According to r²SCAN+rVV10, Rb2Pu2TiS6 (C2/m) has a magnetic polarization J of 0.38 T.